Crystal; Space group; Method; Average LO phonon energy [meV]
La2AlO3N; I4mm; DFT (r2SCAN); 67